Computed values

compound & space group & case & method & result \\
\hline
Hf$_{2}$N$_{3}$Sc & P-3m1, trigonal & - & r2SCAN+rVV10 & reflectance contrast between polarisations at 633 nm 5 points \\
Ga$_{3}$Se$_{4}$ & P-43m, cubic & - & r2SCAN+rVV10 & reflectance contrast between polarisations at 633 nm 0 points; imaginary part of the interband dielectric function averaged over 800–2500 nm 3.3; volume-normalized absorption cross-section of a small spherical particle in water, averaged over λ = 700–1350 nm 24.4 μm² per μm³; volume-normalized absorption cross-section of a small spherical particle in water, averaged over λ = 400–700 nm 2.0 μm² per μm³ \\
TiOF (titanium(III) oxyfluoride) & Pmmn, orthorhombic & - & r2SCAN & reflectance contrast between polarisations at 633 nm 63 points \\
orthorhombic perovskite O$_{3}$RhSr & - & - & r2SCAN & reflectance contrast between polarisations at 633 nm 2 points; imaginary part of the interband dielectric function averaged over 800–2500 nm 8.8; volume-normalized absorption cross-section of a small spherical particle in water, averaged over λ = 700–1350 nm 4.9 μm² per μm³; volume-normalized absorption cross-section of a small spherical particle in water, averaged over λ = 400–700 nm 28.8 μm² per μm³ \\
La5Se7 & C2/m & - & r2SCAN & reflectance contrast between polarisations at 633 nm 2 points \\
NiO$_{4}$Sb & Cmmm, orthorhombic & - & r2SCAN & reflectance contrast between polarisations at 633 nm 19 points; imaginary part of the interband dielectric function averaged over 800–2500 nm 4.8; volume-normalized absorption cross-section of a small spherical particle in water, averaged over λ = 700–1350 nm 15.5 μm² per μm³; volume-normalized absorption cross-section of a small spherical particle in water, averaged over λ = 400–700 nm 10.8 μm² per μm³ \\
Ca$_{3}$Se$_{4}$Y & Cmmm, orthorhombic & - & r2SCAN+rVV10 & reflectance contrast between polarisations at 633 nm 2 points \\
SmTaN2 & Pnma & - & r2SCAN & reflectance contrast between polarisations at 633 nm 14 points; imaginary part of the interband dielectric function averaged over 800–2500 nm 24.9; volume-normalized absorption cross-section of a small spherical particle in water, averaged over λ = 700–1350 nm 5.35 μm² per μm³; volume-normalized absorption cross-section of a small spherical particle in water, averaged over λ = 400–700 nm 20.8 μm² per μm³ \\
NdB$_{6}$ (neodymium hexaboride) & Pm-3m, cubic & - & r2SCAN & reflectance contrast between polarisations at 633 nm 0 points; imaginary part of the interband dielectric function averaged over 800–2500 nm 1.9; volume-normalized absorption cross-section of a small spherical particle in water, averaged over λ = 700–1350 nm 23.7 μm² per μm³; volume-normalized absorption cross-section of a small spherical particle in water, averaged over λ = 400–700 nm 13.7 μm² per μm³ \\
Y3Se3S & I4132 & - & r2SCAN & reflectance contrast between polarisations at 633 nm 0 points; imaginary part of the interband dielectric function averaged over 800–2500 nm 5.0; volume-normalized absorption cross-section of a small spherical particle in water, averaged over λ = 700–1350 nm 18.4 μm² per μm³; volume-normalized absorption cross-section of a small spherical particle in water, averaged over λ = 400–700 nm 4.1 μm² per μm³ \\
HfN$_{2}$Sc & I4$_{1}$/amd, tetragonal & - & r2SCAN & reflectance contrast between polarisations at 633 nm 4 points; a* minus b* in the CIE L*a*b* colour space -106.4 \\
Mg$_{5}$N$_{8}$Ta$_{3}$ & R-3m, rhombohedral & wavelength: 633, thickness: 10 & r2SCAN & reflectance contrast between polarisations at 633 nm 1 points \\
cubic perovskite BaNbO$_{3}$ & Pm-3m, cubic & - & r2SCAN & reflectance contrast between polarisations at 633 nm 0 points; imaginary part of the interband dielectric function averaged over 800–2500 nm 0.2; volume-normalized absorption cross-section of a small spherical particle in water, averaged over λ = 700–1350 nm 52.4 μm² per μm³; volume-normalized absorption cross-section of a small spherical particle in water, averaged over λ = 400–700 nm 7.8 μm² per μm³ \\
CaO$_{2}$Y$_{2}$ & I4/mmm, tetragonal & - & r2SCAN+rVV10 & reflectance contrast between polarisations at 633 nm 10 points; imaginary part of the interband dielectric function averaged over 800–2500 nm 6.1; volume-normalized absorption cross-section of a small spherical particle in water, averaged over λ = 700–1350 nm 22.6 μm² per μm³; volume-normalized absorption cross-section of a small spherical particle in water, averaged over λ = 400–700 nm 39.2 μm² per μm³ \\
Bi$_{2}$Ca$_{3}$O & Cmcm, orthorhombic & - & r2SCAN+rVV10 & reflectance contrast between polarisations at 633 nm 86 points; imaginary part of the interband dielectric function averaged over 800–2500 nm 0.6; volume-normalized absorption cross-section of a small spherical particle in water, averaged over λ = 700–1350 nm 11.4 μm² per μm³; volume-normalized absorption cross-section of a small spherical particle in water, averaged over λ = 400–700 nm 23.0 μm² per μm³ \\
Ba$_{5}$O$_{6}$Y & C2/m, monoclinic & - & r2SCAN & reflectance contrast between polarisations at 633 nm 1 points \\
Sr3Os2O9 & R-3m & - & r2SCAN & reflectance contrast between polarisations at 633 nm 3 points; a* minus b* in the CIE L*a*b* colour space 5.1 \\
CuS$_{8}$Zr$_{4}$ & F-43m, cubic & - & r2SCAN & reflectance contrast between polarisations at 633 nm 0 points; imaginary part of the interband dielectric function averaged over 800–2500 nm 1.1; volume-normalized absorption cross-section of a small spherical particle in water, averaged over λ = 700–1350 nm 2.13 μm² per μm³; volume-normalized absorption cross-section of a small spherical particle in water, averaged over λ = 400–700 nm 13.1 μm² per μm³ \\
Sr$_{2}$Te$_{6}$Y$_{3}$ & C2/m, monoclinic & - & r2SCAN+rVV10 & reflectance contrast between polarisations at 633 nm 1 points; imaginary part of the interband dielectric function averaged over 800–2500 nm 0.7; volume-normalized absorption cross-section of a small spherical particle in water, averaged over λ = 700–1350 nm 2.74 μm² per μm³; volume-normalized absorption cross-section of a small spherical particle in water, averaged over λ = 400–700 nm 5.4 μm² per μm³ \\
Y2BiO2 & I4/mmm & - & r2SCAN+rVV10 & reflectance contrast between polarisations at 633 nm 64 points; imaginary part of the interband dielectric function averaged over 800–2500 nm 1.4; volume-normalized absorption cross-section of a small spherical particle in water, averaged over λ = 700–1350 nm 2.74 μm² per μm³; volume-normalized absorption cross-section of a small spherical particle in water, averaged over λ = 400–700 nm 27.5 μm² per μm³ \\
Nb$_{7}$O$_{21}$Sr$_{6}$ & R-3, rhombohedral & - & r2SCAN+rVV10 & reflectance contrast between polarisations at 633 nm 2 points \\
N$_{6}$YZr$_{4}$ & C2/m, monoclinic & - & r2SCAN & reflectance contrast between polarisations at 633 nm 1 points; imaginary part of the interband dielectric function averaged over 800–2500 nm 3.8; volume-normalized absorption cross-section of a small spherical particle in water, averaged over λ = 700–1350 nm 16.0 μm² per μm³; volume-normalized absorption cross-section of a small spherical particle in water, averaged over λ = 400–700 nm 7.0 μm² per μm³ \\
AgSn2Se3 & P-3m1 & - & r2SCAN+rVV10 & reflectance contrast between polarisations at 633 nm 6 points; a* minus b* in the CIE L*a*b* colour space 8.8 \\
Cd$_{4}$NaO$_{5}$ & Immm, orthorhombic & - & r2SCAN+rVV10 & reflectance contrast between polarisations at 633 nm 5 points \\
AlCu$_{2}$MnSe$_{4}$ & I-4, tetragonal & - & r2SCAN & reflectance contrast between polarisations at 633 nm 1 points; imaginary part of the interband dielectric function averaged over 800–2500 nm 6.2; volume-normalized absorption cross-section of a small spherical particle in water, averaged over λ = 700–1350 nm 14.2 μm² per μm³; volume-normalized absorption cross-section of a small spherical particle in water, averaged over λ = 400–700 nm 4.6 μm² per μm³ \\
O$_{4}$Ti$_{3}$ & I4/mmm, tetragonal & wavelength: 633, thickness: 10 & r2SCAN & reflectance contrast between polarisations at 633 nm 12 points \\
Ba3CrSe5 & P63/mcm & - & r2SCAN & reflectance contrast between polarisations at 633 nm 1 points; imaginary part of the interband dielectric function averaged over 800–2500 nm 1.0; volume-normalized absorption cross-section of a small spherical particle in water, averaged over λ = 700–1350 nm 8.5 μm² per μm³; volume-normalized absorption cross-section of a small spherical particle in water, averaged over λ = 400–700 nm 8.0 μm² per μm³ \\
MgTi2O4 & R3m & - & r2SCAN & reflectance contrast between polarisations at 633 nm 69 points; imaginary part of the interband dielectric function averaged over 800–2500 nm 12.6; volume-normalized absorption cross-section of a small spherical particle in water, averaged over λ = 700–1350 nm 23.2 μm² per μm³; volume-normalized absorption cross-section of a small spherical particle in water, averaged over λ = 400–700 nm 9.2 μm² per μm³ \\
Ca$_{4}$InO$_{5}$ & I4/m, tetragonal & - & r2SCAN+rVV10 & reflectance contrast between polarisations at 633 nm 9 points \\
BaBiO$_{3}$ (barium bismuth oxide) & Pm-3m, cubic & - & r2SCAN & reflectance contrast between polarisations at 633 nm 0 points; imaginary part of the interband dielectric function averaged over 800–2500 nm 0.0; volume-normalized absorption cross-section of a small spherical particle in water, averaged over λ = 700–1350 nm 40.8 μm² per μm³; volume-normalized absorption cross-section of a small spherical particle in water, averaged over λ = 400–700 nm 4.3 μm² per μm³ \\
Ba$_{2}$O$_{4}$Ta & I4/mmm, tetragonal & - & r2SCAN & reflectance contrast between polarisations at 633 nm 13 points; imaginary part of the interband dielectric function averaged over 800–2500 nm 3.0; volume-normalized absorption cross-section of a small spherical particle in water, averaged over λ = 700–1350 nm 38.46 μm² per μm³; volume-normalized absorption cross-section of a small spherical particle in water, averaged over λ = 400–700 nm 5.0 μm² per μm³ \\
Li2AuSn & F-43m & wavelength: 633, thickness: 10 & PBEsol & reflectance contrast between polarisations at 633 nm 0 points \\